DFT results

first-order saddle point on the gas-phase potential energy surface for WF<sub>6</sub> + cyclo[OSiH<sub>2</sub>OSiH<sub>2</sub>OSiH<sub>2</sub>OSiH<sub>2</sub>] → W(OSiH<sub>2</sub>OSiH<sub>2</sub>OSiH<sub>2</sub>OSiH<sub>2</sub>F)F<sub>5</sub>, singlet path; second reactant: a molecular model of a siloxane ring of four Si; surface modeled: silica
functional: ωB97X-D3(BJ)
incipient Si–F bond distance: 1.81 angstrom
Mayer bond order (MBO) of the Si–F bond being formed: 0.60

Al_ad on fcc Al(111), non-reconstructed surface
functional: DFT-PBEsol
remark: the same calculation in r2SCAN missed its lab check
E<sub>m</sub>: 0.04 eV
activation energy of diffusion, formation plus migration: 1.02 eV

cobalt disilicide (space group Fm-3m), C1 fluorite lattice, fully relaxed shear along [110] on the (001) plane
functional: DFT-r2SCAN
remark: past the first instability in r2SCAN
energy increase ΔE relative to the unsheared crystal at 14% shear strain: 68.9 meV atom⁻¹

WF<sub>6</sub> adsorbed on hydroxylated β-Ga<sub>2</sub>O<sub>3</sub>(010) with 5.8 terminal OH and 5.8 bridging OH per nm², coverage 0.73 per nm², reacted: WOF6 (with O from the surface, on Ga)
functional: r2SCAN+rVV10
remark: not checked against measurements; other products may be lower
reactive adsorption energy from the gas (negative if exothermic): -1.77 eV

gas-phase dissociation IrCp(C2Me2)(CO) → IrCp(CO) + MeC≡CMe, C2Me2: 2-butyne
functional: B2GP-PLYP-D3(BJ)//ωB97X-D3(BJ)
remark: not checked against measurements; a ground state's spin is unsure
0 K bond dissociation energy: 2.81 eV

the gas-phase reaction Te(OtBu)2 → Te(OtBu) + OtBu
functional: a collision-limit estimate on CCSD(T)//PBE0-D3(BJ)
remark: not checked against measurements
log₁₀ of the upper-bound high-pressure-limit rate coefficient in s⁻¹ at 200 °C: -7.4
log₁₀ of the upper-bound high-pressure-limit rate coefficient in s⁻¹ at 300 °C: -2.6
log₁₀ of the upper-bound high-pressure-limit rate coefficient in s⁻¹ at 400 °C: 0.9

first intermediate in the aqueous cleavage of the Si-N bond of Si(OH)F2-NHSiH3 (a cluster model of silicon nitride) by HF with H3O⁺, 3 further explicit waters, etchant at 1 mol/L, its parts already together, associative path; at this point: adduct
functional: B3LYP-D4/C-PCM
d(Si–N) for the bond to the leaving group: 1.735 angstrom

one gold atom on a free-standing graphene sheet with a 21.8° tilt boundary of 5- and 7-membered carbon rings
functional: RPBE on r2SCAN+rVV10 geometries
remark: the same calculation in r2SCAN+rVV10 missed its lab check
binding energy at the most stable site, relative to the free atom (positive = bound): 0.14 eV
E<sub>TS</sub> (through-sheet penetration, free atom = 0): 6.59 eV
energy of the most strongly bound site measured from the adatom state on the pristine sheet: -0.35 eV
energy relative to an adatom on the pristine sheet at the transition state for passing through: 6.38 eV

4H-carborundum (space group P6<sub>3</sub>mc), Sc substitutional on Si next to a C self-interstitial, 4H polytype, charge -1, Cs symmetry, atom: the defect's C, with 1 C, 1 Si and 1 Sc as neighbours
functional: DFT-r2SCAN
largest eigenvalue of the on-site force-constant matrix (all other atoms held fixed): 67.0 eV/Å²
on-site force constant along the intermediate principal axis (all other atoms fixed): 19.6 eV/Å²
on-site IFC (softest axis, other atoms fixed): 8.87 eV/Å²

a-Si<sub>3</sub>N<sub>4</sub> surface bearing 4.3 NH<sub>2</sub> groups and 4.3 NH groups per nm², reaction C4H7O2* + H* → nPrCOOH at a full inhibitor layer of butanoic acid (bound by nPrCOOH + NH2* → C4H7O2* + NH3; 4.3 per nm²), slab cell with a surface area of 1.16 nm²
functional: ωB97M-V//r2SCAN+rVV10
remark: r2SCAN+rVV10 missed its lab check on layers' densities and losses; a higher saddle may lie on the way; its edge-sharing tetrahedra may be unusually reactive; one patch of a glass that a learned potential made; the slab has a lower form
reaction barrier: 2.82 eV

bare Cu(111), Si2Cl6 adsorbed, 0.88 nm² cell
functional: transition-state theory on rev-vdW-DF2//r2SCAN+rVV10
remark: this method missed its lab check on desorption; a lower, reacted state exists
log10 of the molecular desorption rate constant in s⁻¹ at 150 °C: 12.5

Si<sub>0.5</sub>Ge<sub>0.5</sub>(100) (2×1) reconstruction with one F on each atom of the dimers, etch step (*Ge)SiF3 + HF(g) → *GeH + SiF4(g) (HF breaking the last Si-Ge back bond; once the site has reacted with 2 F2), initial bond lengths at one Si site: Si–F 1.56, 1.59, 1.59 Å, Si–Ge 2.36 Å, cell area 1.22 nm²
functional: HSE06-D3(BJ)//r2SCAN+rVV10 with a ωB97M-V cluster correction
remark: not checked against measurements; one random arrangement of the alloy
adsorption energy before reaction (negative if bound): -0.43 eV